First-principles data

MoIr6Rh (space group No. 187), neutral iridium vacancy (site 1 of 2), 24-atom cell / hybrid DFT (HSE06) / density of states within about 0.4 eV of the Fermi level 0.729 states/eV per atom
LaYCo4 (space group No. 47) / TASK / density of states within about 0.4 eV of the Fermi level 0.612 states/eV per atom / spin polarisation near the Fermi level -33.00 % / largest spin moment on one atom 1.559 μB
TaMo2B2 (space group No. 127) / DFT-PBEsol / density of states within about 0.4 eV of the Fermi level 0.458 states/eV per atom
Ca3InNSb2 (space group Immm), Te substituting for Sb, 1 in 10 / DFT (LDA) / density of states within about 0.4 eV of the Fermi level 0.144 states/eV per atom
Nb2CrMn (space group No. 123), neutral chromium vacancy, 32-atom cell / HSE12 / density of states within about 0.4 eV of the Fermi level 0.485 states/eV per atom
Zr4NiP (space group P4/mcc) / GAM / density of states within about 0.4 eV of the Fermi level 0.938 states/eV per atom
Zr2S (space group P63/mmc), neutral Kr interstitial, 24-atom cell / hybrid DFT (HSE06) / density of states within about 0.4 eV of the Fermi level 0.401 states/eV per atom
L12 PtCu3, silver at the platinum position, 1 in 8 / DFT-PBEsol / density of states within about 0.4 eV of the Fermi level 0.416 states/eV per atom